Computed values

Task: estimate the hybrid DFT (HSE06) result for the vacancy-Si pair (V_P–Si_Ga) in GaP (remark: Si_Ga–v_P can rearrange into a lower defect; v_P(-3) can rearrange into a lower defect; v_P can rearrange into a lower defect; a lower state of v_P(-3) may be missing).
Answer: binding energy (positive if they attract) (Fermi level at the conduction band's bottom) 0.79 eV

Q: What does DFT (r2SCAN) give for the In4IrSr(100) surface (Pmma) (terminated by In over In and SrIrIn)?
A: The work function is 4.2 eV.

Q: What does DFT (r2SCAN) give for a neutral C vacancy (V_C) in CN2Zn (I-42d) (carbon chemical potential at its upper limit)?
A: The unrelaxed formation energy is 7.47 eV and the change of net moment is 2 μB.

Task: estimate the DD-RSH-CAM result for a substitutional In impurity at the Cd site (In_Cd) in Cd4MgS5 (R3m) (site at 0 0 0.8, multiplicity 3, Wyckoff letter a).
Answer: transition level above valence band (+1/0) 3.02 eV and transition level below conduction band (+1/0) 0.04 eV

Task: estimate the DFT (r2SCAN) result for Cu and Mo on each other's sites in Cu3Mo2O9 (P-1) (charge: 0) (remark: ends as another defect, in which an exchanged atom lies far from the site that it was given).
Answer: energy to exchange two nearby atoms 4.19 eV

Task: estimate the r²SCAN with HSE06 band edges result for a Si vacancy (V_Si) in GeMg2N4Si (Pmn21) (remark: further charges may be stable).
Answer: transition level above valence band (+1/0) 1.84 eV, transition level below conduction band (+1/0) 2.13 eV, transition level above valence band (0/-1) 2.31 eV, transition level below conduction band (0/-1) 1.66 eV, transition level above valence band (-1/-3) 2.99 eV and transition level below conduction band (-1/-3) 0.98 eV

Task: estimate the r²SCAN with HSE06 band edges result for a substitutional Ba impurity at the Rb site (Ba_Rb) in RbOH·H2O (Cmc21) (under the most favorable growth conditions for the defect).
Answer: formation energy with Fermi level at valence band top (charge +1) -2.62 eV and formation energy with Fermi level at valence band top (charge 0) 3.37 eV

Task: estimate the DFT (r2SCAN) result for the AlO6SbZr(110) surface (P42nm) (terminated by 2 O over O, from the bulk band edges).
Answer: ionization energy 7.9 eV